| compound | space group | theory | r2SCAN+U lattice heat capacity per unit volume at 298 K in the harmonic approximation [MJ/(m³·K)] |
|---|---|---|---|
| tetragonal ULi3O4 | I4/mmm | derived from harmonic phonons (r2SCAN+U, with PBE+U's Born charges) | 3.20 |
| monoclinic CoNiLi2O4 | P2/c | derived from harmonic phonons (r2SCAN+U, with PBEsol+U's Born charges) | 3.68 |
| monoclinic lithium metatitanate | C2/c | r2SCAN+U | 3.53 |
| trigonal Cr2Li9F15 | P-3 | derived from harmonic phonons (r2SCAN+U, with PBEsol+U's Born charges) | 3.52 |
| rhombohedral CrLi3O2F2 | R-3m | derived from harmonic phonons (r2SCAN+U, with PBEsol+U's Born charges) | 3.79 |
| rhombohedral NiCuF6 | R-3 | r2SCAN+U | 3.02 |
| B1 manganese(II) oxide | - | derived from harmonic phonons (r2SCAN+U, with PBEsol+U's Born charges) | 3.25 |
| monoclinic Co2NiLi6O6F3 | C2/m | derived from harmonic phonons (r2SCAN+U, with PBEsol+U's Born charges) | 3.84 |
| tetragonal VLi5OF5 | P4/mmm | derived from harmonic phonons (r2SCAN+U, with PBEsol+U's Born charges) | 3.91 |
| monoclinic Ti2Co3Li4O9 | C2/m | derived from harmonic phonons (r2SCAN+U, with PBEsol+U's Born charges) | 3.57 |
| Li6CuCo2O6F3 | P-31m | derived from harmonic phonons (r2SCAN+U, with PBEsol+U's Born charges) | 3.83 |
| Ni3MnO4 | C2/m | derived from harmonic phonons (r2SCAN+U, with PBEsol+U's Born charges) | 3.55 |